{"compound": "rhombohedral strontium lanthanum tantalum oxide Sr2LaTaO6", "space_group": "R-3, #148", "observed": "Sr(La0.5Ta0.5)O3 (alloy, P21/c): static permittivity 27.1 (ceramic, at 8.4 GHz)", "method": "DFT-PBEsol", "total (electronic + ionic) dielectric constant": 42.3}
{"compound": "rhombohedral lithium tantalum oxide Li7TaO6", "space_group": "R3, #146", "method": "DFT-PBEsol", "total (electronic + ionic) dielectric constant": 13.0}
{"compound": "tetragonal ordered Mg0.6Zn0.4Te", "space_group": "I-4m2, #119", "system": "+2.25% uniaxial strain along [001], other dimensions held", "method": "DFT-r2SCAN", "total (electronic + ionic) dielectric constant": 8.8}
{"compound": "tetragonal CsKLi4Rb2Te4", "space_group": "I4mm, #107", "system": "-0.75% biaxial strain in the (001) plane", "method": "DFT-r2SCAN", "total (electronic + ionic) dielectric constant": 8.2}
{"compound": "orthorhombic Li2S3Si", "space_group": "Cmc2_1, #36", "system": "at 4 GPa", "method": "DFT-r2SCAN", "total (electronic + ionic) dielectric constant": 6.3}
{"compound": "tetragonal AsCa2Na2P", "space_group": "P-4m2, #115", "method": "DFT-r2SCAN", "total (electronic + ionic) dielectric constant": 9.4}
{"compound": "andalusite (Al2O5Si)", "observed": "static permittivity 8.28 (andalusite)", "method": "DFT-r2SCAN", "total (electronic + ionic) dielectric constant": 7.0}
{"compound": "β-Ga2O3", "system": "+3% biaxial strain in the (010) plane", "observed": "unstrained Ga2O3 (β, monoclinic, C2/m): static permittivity 10", "method": "DFT-r2SCAN", "total (electronic + ionic) dielectric constant": 11.6}
{"compound": "BaO4I2", "space_group": "Ccce", "method": "DFT-r2SCAN", "total (electronic + ionic) dielectric constant": 7.7}
{"compound": "KCl2F", "space_group": "P4/mmm", "method": "DFT-PBEsol", "remark": "doubtful: two programs disagree under PBEsol", "total (electronic + ionic) dielectric constant": 18.4}
{"compound": "CsRbK2Au2Sb2", "space_group": "Pm", "system": "-0.5% biaxial strain in the (001) plane", "method": "DFT-PBEsol", "remark": "doubtful", "total (electronic + ionic) dielectric constant": 13.6}
{"compound": "HfSn2O6", "space_group": "P-31m", "method": "DFT-PBEsol", "total (electronic + ionic) dielectric constant": 17.4}
{"compound": "triclinic ordered SrAs0.25P2.75", "space_group": "P1, #1", "method": "DFT-PBEsol", "remark": "doubtful", "total (electronic + ionic) dielectric constant": 20.5}
{"compound": "orthorhombic calcium platinum oxide Ca2PtO4", "space_group": "Pbam, #55", "method": "DFT-PBEsol", "total (electronic + ionic) dielectric constant": 11.7}
{"compound": "monoclinic Ag2AuC6LiNa2", "space_group": "C2, #5", "method": "DFT-r2SCAN", "total (electronic + ionic) dielectric constant": 5.5}
{"compound": "orthorhombic CsGeHgRbSe4", "space_group": "I222, #23", "method": "r2SCAN+D3(BJ)-ATM", "total (electronic + ionic) dielectric constant": 9.7}
{"compound": "tetragonal ordered Sr0.5Ca0.5O", "space_group": "I4_1/amd, #141", "system": "-1.5% uniaxial strain along [110]", "method": "DFT-r2SCAN", "total (electronic + ionic) dielectric constant": 19.0}
{"compound": "tetragonal Li2MgO2Se2Sr2", "space_group": "I4/mmm, #139", "method": "DFT-r2SCAN", "total (electronic + ionic) dielectric constant": 12.0}
{"compound": "orthorhombic BGa3P3Sb", "space_group": "Amm2, #38", "method": "DFT-PBEsol", "remark": "doubtful", "total (electronic + ionic) dielectric constant": 13.5}
{"compound": "monoclinic Al2GeP2Si", "space_group": "Cm, #8", "method": "DFT-r2SCAN", "remark": "doubtful", "total (electronic + ionic) dielectric constant": 10.8}
{"compound": "monoclinic Na3S3SeTa", "space_group": "Cm, #8", "method": "DFT-PBEsol", "total (electronic + ionic) dielectric constant": 6.3}
{"compound": "GaPO4", "space_group": "C2221", "observed": "GaPO4 (low-temperature form, point group 32, P3121): static permittivity 6.1 (single crystal, along a, 298 K, unclamped, at 1 kHz)", "method": "r2SCAN+D3(BJ)-ATM", "total (electronic + ionic) dielectric constant": 4.8}
{"compound": "monoclinic AsBiTe3", "space_group": "P2_1/m, #11", "method": "DFT-PBEsol", "remark": "doubtful", "total (electronic + ionic) dielectric constant": 81.2}
{"compound": "tetragonal As4BeCdSi2", "space_group": "I-4, #82", "method": "DFT-PBEsol", "remark": "doubtful", "total (electronic + ionic) dielectric constant": 14.1}